Simulation summary

With r2SCAN meta-GGA, we obtain for HoCuS2 in Pnma (remark: 4f moments left out) a magnetic moment per atom of 0.00 μ_B/atom.